Q: What does r2SCAN+rVV10 give for SiCl₂ on α-cristobalite SiO₂(101) with 4.9 single silanols per nm² (coverage 0.61 per nm², reacted: SiOHCl2 (with OH from the surface, on Si)) (remark: this method missed its lab check; other products may be lower)?
A: The reactive adsorption energy relative to the gas-phase molecule (negative = exothermic) is -1.90 eV.

Q: What does r2SCAN+rVV10 give for C₂H₄/Si(111):CH₃, with each top-layer Si bonded to a single CH₃ (coverage 0.87 per nm², reacted: C3H7 (with CH3 from the surface, on Si)) (remark: not checked against measurements; other products may be lower)?
A: The reactive adsorption energy relative to the gas-phase molecule (negative = exothermic) is -0.91 eV.